Simulation summary

compound; case; theory; remark; result
Ti on Zr's site in a stack of monoclinic ZrO2(010) between TiN(001) electrodes with 5.5 more O per nm²; 3.1 Å from the electrode's outer plane at interface 1, in the monoclinic ZrO2, at a site bonded to 7 O, 9.2×10¹³ per cm²; GGA-PBEsol; one site in one model; "number of Bader electrons that the electrode gains from the defect -0.10; Bader charge of the Ti atom 2.21 e"
an O vacancy in a stack of amorphous HfO2 between TiN(111) electrodes with 5.2 more O per nm²; 3.6 Å from the electrode's outer plane at interface 1, in the amorphous HfO2, at a site bonded to 4 Hf, 8.6×10¹³ per cm²; r²SCAN; one site in one model; "number of Bader electrons that the electrode gains from the defect 0.11; shortest distance across the vacancy, Hf-Hf 3.05 Å"